Calculated properties

Q: What does DFT (PBEsol) give for (H + Br)/Si(111) at coverages θ_H = 2/3 and θ_Br = 1/3 (remark: counted from the hydrogen-terminated face)?
A: The additional surface stress is 0.0765 N/m.

Task: estimate the DFT code (PBEsol) result for HfO2: the (−111) surface of monoclinic HfO2 with 4 H added and 1 O removed, structure 7a094c.
Answer: total energy change from the initial state -0.33 eV

Task: estimate the DFT code (r2SCAN) result for magnesium-doped InP containing 20 mol% AlP, with a dopant concentration of 10^18.3 cm⁻³, after growth in 10^−1 bar of hydrogen at 720 °C and anion share 0.9 followed by annealing at 550 °C.
Answer: log10 hole carrier concentration (cm-3) 18.17, acceptor ionisation energy 0.0446 eV, log₁₀(compensating charge density/cm⁻³) 14.39, log10 of the solubility limit in cm⁻³ 17.86 and supersaturation in energy terms 0.150 eV

Task: estimate the VASP (PBEsol with hybrid band edges) result for SiGe grown at 700 °C with 5% Ge and Ga doping of 10^16.1 cm⁻³.
Answer: log10 hole carrier concentration (cm-3) 16.10 and log10 of the solubility limit in cm⁻³ 19.01

Q: What does r2SCAN+rVV10 give for H₃N₃Th₂ (space group Cm)?
A: The computed band-gap energy is 2.3 eV.

Task: estimate the DFT (r2SCAN) result for the (010) PbPdTl surface (space group Fmmm) (alternative termination).
Answer: surface energy σ 0.5 J/m^2

Task: estimate the DFT code (r2SCAN) result for SiGe grown at 400 °C with 35% Ge and Ga doping of 10^19.4 cm⁻³ (remark: an upper limit).
Answer: log₁₀(compensating charge density/cm⁻³) 12

Q: What does r2SCAN+rVV10 give for BaHg₂MgS₄ (space group I222)?
A: The volume per atom is 26 Å3/atom.

Q: What does r2SCAN+rVV10 give for K₃S₄Sb (space group Cmc2₁)?
A: The formation enthalpy is -1.1 eV per atom.

Task: estimate the r2SCAN+rVV10 result for Br₆Li₃Y (space group C2/m).
Answer: formation enthalpy -1.9 eV per atom

Q: What does HSE06, with the vacuum from r2SCAN+rVV10 give for the (111) surface of Cs2GeCl6 (space group Fm-3m)?
A: The ionization potential from the HSE06 hybrid functional is 7.42 eV and the hybrid-functional (HSE06) electron affinity at the most stable facet is 4.01 eV.

Q: What does r2SCAN+rVV10 give for CuHf₂Sb₃ (space group P-4m2)?
A: The mass density is 10.15 g/cc, the signed distance to the hull of all other phases (positive above) is 51 meV atom⁻¹, the atomisation energy per atom is 4.73 eV per atom and the D(EF) is 0.50 per eV per atom.

Q: What does DFT (r2SCAN) give for the (112) AcGaGe surface (space group I4₁md)?
A: The surface energy σ is 0.8 J/m^2.

Task: estimate the DFT (r2SCAN) result for O₇Si₃ (space group P1).
Answer: formation enthalpy -2.5 eV per atom

Task: estimate the DFT (r2SCAN) result for Ce2ThO6 (space group I4/mmm).
Answer: mass density 8.12 g/cc, signed distance to the hull of all other phases (positive above) 8 meV atom⁻¹ and atomisation energy per atom 7.31 eV per atom

Task: estimate the DFT (r2SCAN) result for Ge₂N₃Ti₄ (space group P6₃/mmc).
Answer: formation enthalpy -1.4 eV per atom